First-principles data

Compound & Symmetry & Method & Result \\
\hline
Br8 Cs1 Pa1 Tl2 & P2/m & HSE06 & computed direct band gap 2.19 eV; computed E$_{gap}$ with SO coupling 1.97 eV; computed direct band gap with SOC 2.01 eV \\
Mo3 S4 Se2 & P$\bar{6}$m2 & r2SCAN+rVV10 shifted to the HSE06 gap & refractive index for 589 nm light polarised normal to the c axis 4.87; RI at 589 nm (along c) 3.21 \\
Mo5 Zr1 & C2/m & r²SCAN & zirconium 4d density of states at the Fermi energy per eV per zirconium atom 0.34; molybdenum 4d density of states at the Fermi energy per eV per molybdenum atom 0.42 \\
La2Ir3AgSn4 & P-4m2 & r²SCAN & reflectance at 450 nm 41 %; reflectance at 550 nm 44 %; reflectance at 633 nm 48 %; reflectance at 650 nm 49 % \\
Ba2 O6 Rb3 U1 & C2/m & r2SCAN+U & electron effective mass along a direction 12° from [101] 1.7 mₑ; electron effective mass along a direction 14° from [10$\bar{1}$] 3.5 mₑ; electron effective mass m$_e$* along the b direction 5.2 mₑ \\
Al1 Mo2 Na1 O8 & P$\bar{3}$m1 & r2SCAN shifted to the HSE06 gap & threshold energy for direct absorption of 1 per micrometer 5.51 eV; computed absorption threshold measured from the band-gap energy 0.17 eV; threshold energy for direct absorption of 10 per micrometer 5.65 eV; optical absorption coefficient for vertical transitions at a wavelength of 589 nm 0.00 per μm; ideal solar cell efficiency η (thickness L = 0.5 μm, direct absorption) 0.0 % \\
Sc3 Y1 & Pmmn & r²SCAN & N(E$_F$) 0.86 per eV per atom \\
C$_3$H$_5$N$_9$O$_3$ & P2$_1$ & r2SCAN+rVV10 & N 2p electron count per atom (filled states) 3.0; barycentre of the filled part of the N 2p band referenced to the valence band edge E$_v$ -3.83 eV \\
Ac1 Ga1 Se3 & C2/m & r2SCAN+rVV10 & computed direct band gap with SOC 1.72 eV \\
Ta3Nb7 & C2/m & r²SCAN & Im ε$_{inter}$ at ħω = 3 eV 19; Im ε$_{inter}$ at ħω = 5 eV 24 \\
Co1 Ga2 I8 & C2/m & r2SCAN+U+rVV10 & average volume per atom 38.0 A^3/atom \\
Ca2 Cr1 O6 Ta1 & I4/m & r2SCAN+U & mean Bader atomic volume of calcium 11.8 Å3; mean Bader atomic volume of chromium 7.4 Å3; mean Bader atomic volume of tantalum 8.7 Å3; mean Bader atomic volume of oxygen 12.6 Å3 \\
SrRuO4Cl & P-1 & r²SCAN & hole effective mass m$_h$* at 17° from [010] 5.0 mₑ; hole effective mass at 22° from [1$\bar{1}$1] 8.6 mₑ; hole effective mass at 10° from the a* axis 28 mₑ \\
Cr3 Fe1 Ta4 & Pmmm & r²SCAN & Ta 5d electron count per atom (filled states) 4.0; DOS-weighted average of E − E$_F$ over occupied Ta 5d states -2.40 eV; Cr 3d electron count per atom (filled states) 5.2; DOS-weighted average of E − E$_F$ over occupied Cr 3d states -1.61 eV; Fe 3d electron count per atom (filled states) 6.9; DOS-weighted average of E − E$_F$ over occupied Fe 3d states -2.05 eV \\
Mn1 O6 V2 & C2/c & r2SCAN+U & shear modulus 28.3 GPa; E-modulus 72.4 GPa; Poisson's ratio ν 0.28; volumetric mass density 3.32 g/cc; bulk modulus under hydrostatic loading 53.4 GPa; universal anisotropy factor A$_U$ 0.37 \\
Ga1 Rh4 V1 Zn2 & P4/mmm & r²SCAN & reflectance at 450 nm 62 %; reflectance at 550 nm 58 %; reflectance at 633 nm 56 %; reflectance at 650 nm 55 % \\
Al3 Ca3 N5 & P$\bar{1}$ & r²SCAN & hole effective mass at 6° from [1$\bar{1}$0] 1.3 mₑ; hole effective mass at 13 degrees from the crystallographic c direction 3.6 mₑ; hole effective mass at 19° from [111] 7.2 mₑ \\
In1 La2 O6 Sc1 & P2$_1$/c & r²SCAN & elastic constant C$_{11}$ 269 GPa; elastic constant C$_{12}$ 126 GPa; elastic constant C$_{13}$ 116 GPa; elastic constant C$_{22}$ 251 GPa; elastic constant C$_{23}$ 112 GPa; elastic constant C$_{33}$ 243 GPa \\
LaAuInGa & F-43m & r²SCAN & minimum Au–In interatomic distance 3.11 angstrom; minimum La–Au interatomic distance 3.11 angstrom; minimum La–Ga interatomic distance 3.11 angstrom \\
Ag2 Fe1 O6 Sb1 & P2$_1$/c & r2SCAN+U & average volume per atom 11.6 A^3/atom \\
BaPd6Al12 & R-3m & r²SCAN & reflectance at 450 nm 60 %; reflectance at 550 nm 59 %; reflectance at 633 nm 58 %; reflectance at 650 nm 59 % \\
La1 Li3 Po3 & R$\bar{3}$ & r2SCAN+rVV10 & mean Bader atomic volume of lithium 4.2 Å3; mean Bader atomic volume of lanthanum 24.4 Å3; mean Bader atomic volume of polonium 60.5 Å3 \\
Cs1 Cu1 F6 Mg1 & Imma & HSE06 & computed direct band gap 3.62 eV \\
Sr2MnUO6 & P21/c & r2SCAN+U & absolute difference between majority- and minority-spin VBM energies 1.57 eV; energy separation between the spin-up and spin-down conduction band minima 0.14 eV \\